{"formula": "GaZn2AgS4", "sg": "C2", "xc": "N12-SX", "remark": "doubtful: it includes the strain energy of another functional's geometry", "relative energy vs. I-42m ordering [meV/atom]": 11.94}